Computed values

When Mo3 Re1 S8 (Imm2, no. 44) (+2% (001) biaxial strain) is calculated with LDA, the volume is 17.3 Å³/atom.
We ran PBE+D2 on rutile FeF2 (P4_2/mnm, no. 136) (+2% (001) biaxial strain) and found that its computed smallest direct gap is 0.374 eV.
When As1 Hg2 I1 (P3m1, no. 156) is calculated with LDA, the computed band gap is 0.00 eV.
We ran PBE+D3(BJ) on Mo1 S8 W3 (Imm2, no. 44) (-2% (010) biaxial strain) (remark: doubtful) and found that its electron effective mass is 0.48 m_e.